[r2SCAN meta-GGA] W in Pm-3n, interstitial H, another low site, H next to 4 W, 1.75 Å from the nearest ideal W site: minimum H-W distance = 1.81 Å